[HSE06 + Boltzmann transport with a constant mean free path] As7 Re3 (Im-3m, No. 229), r2SCAN lattice parameters and atomic positions (remark: not checked against measurements): three-axis-averaged transverse orbital Δρ/ρ(0) at Bℓ = 100 T nm (ℓ the mean free path) = 11 %, three-axis-averaged transverse orbital Δρ/ρ(0) at Bℓ = 1000 T nm (ℓ the mean free path) = 240 %, longitudinal orbital MR (three-axis average, field × mean free path = 100 T nm) = 5.3 %, longitudinal orbital MR (three-axis average, field × mean free path = 1000 T nm) = 43 %
[r2SCAN + Boltzmann transport with a constant mean free path] L12 TiRh3, r2SCAN lattice parameters and atomic positions (remark: not checked against measurements): three-axis-averaged transverse orbital Δρ/ρ(0) at Bℓ = 100 T nm (ℓ the mean free path) = 0.41 %, three-axis-averaged transverse orbital Δρ/ρ(0) at Bℓ = 1000 T nm (ℓ the mean free path) = 18 %, longitudinal orbital MR (three-axis average, field × mean free path = 100 T nm) = 0.14 %, longitudinal orbital MR (three-axis average, field × mean free path = 1000 T nm) = 3.8 %
[r2SCAN + Boltzmann transport with a constant mean free path] AlB2-type ZrB2 (P6/mmm), r2SCAN structure (remark: not checked against measurements): three-axis-averaged transverse orbital Δρ/ρ(0) at Bℓ = 100 T nm (ℓ the mean free path) = 1.9 %, three-axis-averaged transverse orbital Δρ/ρ(0) at Bℓ = 1000 T nm (ℓ the mean free path) = 78 %, longitudinal orbital MR (three-axis average, field × mean free path = 100 T nm) = 1.6 %, longitudinal orbital MR (three-axis average, field × mean free path = 1000 T nm) = 43 %
[r2SCAN + spin-orbit coupling + Boltzmann transport with a constant mean free path] Ta3Ga2 (P4/mbm), r2SCAN structure (remark: not checked against measurements): three-axis-averaged transverse orbital Δρ/ρ(0) at Bℓ = 100 T nm (ℓ the mean free path) = 1.0 %, three-axis-averaged transverse orbital Δρ/ρ(0) at Bℓ = 1000 T nm (ℓ the mean free path) = 36 %, longitudinal orbital MR (three-axis average, field × mean free path = 100 T nm) = 0.24 %, longitudinal orbital MR (three-axis average, field × mean free path = 1000 T nm) = 5.4 %
[HSE06 + Boltzmann transport with a constant mean free path] Ge2 Ni2 Sr1 (I4/mmm, No. 139), r2SCAN lattice parameters and atomic positions (remark: not checked against measurements): three-axis-averaged transverse orbital Δρ/ρ(0) at Bℓ = 100 T nm (ℓ the mean free path) = 1.4 %, three-axis-averaged transverse orbital Δρ/ρ(0) at Bℓ = 1000 T nm (ℓ the mean free path) = 33 %, longitudinal orbital MR (three-axis average, field × mean free path = 100 T nm) = 0.80 %, longitudinal orbital MR (three-axis average, field × mean free path = 1000 T nm) = 14 %
[r2SCAN + Boltzmann transport with a constant mean free path] michenerite (BiPdTe), r2SCAN lattice parameters and atomic positions (remark: not checked against measurements; without dispersion, so weakly bound layers or chains may lie too far apart): three-axis-averaged transverse orbital Δρ/ρ(0) at Bℓ = 100 T nm (ℓ the mean free path) = 1.8 %, three-axis-averaged transverse orbital Δρ/ρ(0) at Bℓ = 1000 T nm (ℓ the mean free path) = 62 %, longitudinal orbital MR (three-axis average, field × mean free path = 100 T nm) = 1.0 %, longitudinal orbital MR (three-axis average, field × mean free path = 1000 T nm) = 32 %
[r2SCAN + spin-orbit coupling + Boltzmann transport with a constant mean free path] Al4 O1 Si6 Sr10 (Immm, No. 71), r2SCAN-relaxed structure, a < b < c (remark: not checked against measurements): three-axis-averaged transverse orbital Δρ/ρ(0) at Bℓ = 100 T nm (ℓ the mean free path) = 2.0 %, three-axis-averaged transverse orbital Δρ/ρ(0) at Bℓ = 1000 T nm (ℓ the mean free path) = 100 %, longitudinal orbital MR (three-axis average, field × mean free path = 100 T nm) = 1.2 %, longitudinal orbital MR (three-axis average, field × mean free path = 1000 T nm) = 36 %
[HSE06 + Boltzmann transport with a constant mean free path] body-centered cubic sodium, r2SCAN lattice parameters and atomic positions (remark: not checked against measurements): three-axis-averaged transverse orbital Δρ/ρ(0) at Bℓ = 100 T nm (ℓ the mean free path) = 0.00 %, three-axis-averaged transverse orbital Δρ/ρ(0) at Bℓ = 1000 T nm (ℓ the mean free path) = 0.00 %, longitudinal orbital MR (three-axis average, field × mean free path = 100 T nm) = 0.00 %, longitudinal orbital MR (three-axis average, field × mean free path = 1000 T nm) = 0.00 %
[r2SCAN + spin-orbit coupling + Boltzmann transport with a constant mean free path] Al3 Ni1 Y1 (Pnma, No. 62), DFT-r2SCAN optimised structure, b0 < a0 < c0 (remark: not checked against measurements): three-axis-averaged transverse orbital Δρ/ρ(0) at Bℓ = 100 T nm (ℓ the mean free path) = 3.5 %, three-axis-averaged transverse orbital Δρ/ρ(0) at Bℓ = 1000 T nm (ℓ the mean free path) = 67 %, longitudinal orbital MR (three-axis average, field × mean free path = 100 T nm) = 0.62 %, longitudinal orbital MR (three-axis average, field × mean free path = 1000 T nm) = 9.0 %
[LAK + Boltzmann transport with a constant mean free path] Al1 Pb3 Zr5 (P63/mcm, No. 193), r2SCAN lattice parameters and atomic positions (remark: not checked against measurements): three-axis-averaged transverse orbital Δρ/ρ(0) at Bℓ = 100 T nm (ℓ the mean free path) = 4.2 %, three-axis-averaged transverse orbital Δρ/ρ(0) at Bℓ = 1000 T nm (ℓ the mean free path) = 79 %, longitudinal orbital MR (three-axis average, field × mean free path = 100 T nm) = 1.7 %, longitudinal orbital MR (three-axis average, field × mean free path = 1000 T nm) = 25 %
[r2SCAN + Boltzmann transport with a constant mean free path] Cu1 Li2 P1 (P63/mmc, No. 194), r2SCAN lattice parameters and atomic positions (remark: not checked against measurements): three-axis-averaged transverse orbital Δρ/ρ(0) at Bℓ = 100 T nm (ℓ the mean free path) = 2.0 %, three-axis-averaged transverse orbital Δρ/ρ(0) at Bℓ = 1000 T nm (ℓ the mean free path) = 53 %, longitudinal orbital MR (three-axis average, field × mean free path = 100 T nm) = 0.11 %, longitudinal orbital MR (three-axis average, field × mean free path = 1000 T nm) = 2.0 %
[LAK + Boltzmann transport with a constant mean free path] CrB-type vanadium monoboride (Cmcm, No. 63), at the r2SCAN equilibrium geometry, lattice constants ordered c < a < b (remark: not checked against measurements): three-axis-averaged transverse orbital Δρ/ρ(0) at Bℓ = 100 T nm (ℓ the mean free path) = 1.4 %, three-axis-averaged transverse orbital Δρ/ρ(0) at Bℓ = 1000 T nm (ℓ the mean free path) = 48 %, longitudinal orbital MR (three-axis average, field × mean free path = 100 T nm) = 0.99 %, longitudinal orbital MR (three-axis average, field × mean free path = 1000 T nm) = 30 %
[HSE06 + Boltzmann transport with a constant mean free path] Cu1 Ge6 Y2 (Amm2, No. 38), DFT-r2SCAN optimised structure, b0 < a0 < c0 (remark: not checked against measurements): three-axis-averaged transverse orbital Δρ/ρ(0) at Bℓ = 100 T nm (ℓ the mean free path) = 3.1 %, three-axis-averaged transverse orbital Δρ/ρ(0) at Bℓ = 1000 T nm (ℓ the mean free path) = 83 %, longitudinal orbital MR (three-axis average, field × mean free path = 100 T nm) = 1.1 %, longitudinal orbital MR (three-axis average, field × mean free path = 1000 T nm) = 16 %
[r2SCAN + spin-orbit coupling + Boltzmann transport with a constant mean free path] ScNiGe (Pnma), r2SCAN structure, axes b < a < c (remark: not checked against measurements): three-axis-averaged transverse orbital Δρ/ρ(0) at Bℓ = 100 T nm (ℓ the mean free path) = 2.6 %, three-axis-averaged transverse orbital Δρ/ρ(0) at Bℓ = 1000 T nm (ℓ the mean free path) = 50 %, longitudinal orbital MR (three-axis average, field × mean free path = 100 T nm) = 0.89 %, longitudinal orbital MR (three-axis average, field × mean free path = 1000 T nm) = 15 %
[r2SCAN + spin-orbit coupling + Boltzmann transport with a constant mean free path] B11 TiAu (P4/nmm), r2SCAN structure (remark: not checked against measurements): three-axis-averaged transverse orbital Δρ/ρ(0) at Bℓ = 100 T nm (ℓ the mean free path) = 0.66 %, three-axis-averaged transverse orbital Δρ/ρ(0) at Bℓ = 1000 T nm (ℓ the mean free path) = 22 %, longitudinal orbital MR (three-axis average, field × mean free path = 100 T nm) = 0.13 %, longitudinal orbital MR (three-axis average, field × mean free path = 1000 T nm) = 4.0 %
[r2SCAN + spin-orbit coupling + Boltzmann transport with a constant mean free path] HfCd (P4/nmm), r2SCAN structure (remark: not checked against measurements): three-axis-averaged transverse orbital Δρ/ρ(0) at Bℓ = 100 T nm (ℓ the mean free path) = 1.1 %, three-axis-averaged transverse orbital Δρ/ρ(0) at Bℓ = 1000 T nm (ℓ the mean free path) = 41 %, longitudinal orbital MR (three-axis average, field × mean free path = 100 T nm) = 0.53 %, longitudinal orbital MR (three-axis average, field × mean free path = 1000 T nm) = 16 %